| Crystal | Space group | System | Theory | Result |
|---|---|---|---|---|
| Na2HfI6 | R-3 | - | r2SCAN+D3(BJ) | volume 38 A^3/atom |
| BaAgO2 | P4/mmm | neutral Ag-on-Ba antisite, 32-atom cell | LDA | D(E) averaged from about 0.4 eV below to about 0.4 eV above EF 0.580 states/eV per atom |